DFT results

Q: What does WC give for tetragonal Ni₂PtCo₃Fe₄ (110) (P4mm) (8.0 Å thick film)?
A: The magnetic moment is 1.83 μB/atom.

Q: What does DFT (LDA) give for cubic AlCuAuMn (F4̄3m)?
A: The magnetic moment is 0.90 μB/atom.

Q: What does SOGGA give for a slab cut parallel to the (100) plane of PdMnYSi₂ (≈8-Å-thick layer)?
A: The magnetic moment is 0.61 μB/atom.

Q: What does AM05 give for monoclinic V₂HfO₆ (110) (C2/m) (6.5 Å thick film)?
A: The magnetic moment is 0.22 μB/atom.

Task: estimate the PBEsol+SOC result for orthorhombic GdSeO₃Cl (Pnma).
Answer: magnetic moment 1.16 μB/atom

Task: estimate the hybrid DFT (HSE06) result for hexagonal Zn₆TiSc₂ (P6/mmm).
Answer: magnetic moment 0.16 μB/atom

Q: What does hybrid DFT (HSE06) give for tetragonal Cu₂Ag₂Co₃ (100) (I4mm) (6.6 Å thick film)?
A: The magnetic moment is 0.87 μB/atom.

Task: estimate the DFT (r2SCAN) result for tetragonal Co₂ZrAs₂ (P4/nmm).
Answer: magnetic moment 0.14 μB/atom

Q: What does DFT (r2SCAN) give for rhombohedral HgMnSe₂ (112̄0) (R3̄m) (8.4 Å thick film)?
A: The magnetic moment is 0.75 μB/atom.

Task: estimate the hybrid DFT (HSE06) result for the (110) surface of IrNi3 (P4/mmm) (5.5 Å film) (remark: doubtful: the cells may be in different spin or electronic states, so their differences needn't come from the stated change).
Answer: magnetic moment 1.00 μB/atom

Q: What does r2SCAN+D3(BJ) give for an isolated sheet of monoclinic CuGeO₃ (C2/m) (number of layers: 1) (remark: not the ground state)?
A: The magnetic moment is 0.20 μB/atom.

Task: estimate the LDA+SOC result for trigonal Ru₂MgCaO₆ (P312) (remark: not the ground state).
Answer: magnetic moment 0.00 μB/atom